Computed values

Formula & Space group & Case & Method & Remark & Result \\
\hline
NaCl-type SrO & - & point defect Rb_Sr, 1 out of 16 & rev-vdW-DF2 & doubtful: it includes the strain energy of another functional's geometry & substitutional energy 4.60 eV \\
MoVS₄ & - & point defect Vac_S× (next to 1 Mo and 2 V) in a sheet, 36 atoms per supercell, pure elements as reference & GGA-PBEsol & - & E_form 1.98 eV \\
TaGeTe4 & Cmc21 & sheet, 1 layer & rVV10 & - & E_form -0.03 eV per atom \\
monoclinic CdZn₄S₅ & Cm & point defect Cd_Zn× (site 1 of 4), 30 atoms per supercell, pure elements as reference & GGA-PBEsol & - & E_form 0.48 eV \\
(010)-oriented monoclinic PtPdSi₂ surface & P2₁/m & 7.1 Å thin film & LDA & - & E_vac − EF 5.04 eV \\
tetragonal Y₂Ni₄CuAs₃ & P4̄m2 & point defect V_As× (4-fold site), 30 atoms per supercell, pure elements as reference & GGA-PBEsol & - & E_form 3.61 eV \\
orthorhombic Zr₂TiN & Immm & point defect Cᵢ×, 36 atoms per supercell, pure elements as reference & r²SCAN & - & E_form -2.03 eV \\
Sr2Ga2TaNbO10 & P-1 & - & HSE & - & E_form -2.79 eV per atom \\